DFT results

Calculations on Be on Ga's site in ZnInGaO4 (R3m) with hybrid DFT (HSE06) (remark: the carriers may be the host's own; a charge may not be stable; the host's gap may be too narrow; not checked against measurements) yield a (+/0) donor level above the valence band of 0.79 eV and a (+/0) donor level below the conduction band of 2.25 eV.
With ωB97X-D3(BJ), we obtain for gaseous GaFBr⁻ (singlet, anion of: bromofluorogallium) a charge on the Ga atom from Hirshfeld population analysis (HPA) of -0.05 e, a charge on the F atom from Hirshfeld population analysis (HPA) of -0.44 e and a charge on the Br atom from Hirshfeld population analysis (HPA) of -0.52 e.